At the rVV10 level, ZrTiGeS6 (space group P3m1) shows a lowest ω_opt(Γ) (< 0 if imaginary) of 26.74 cm-1.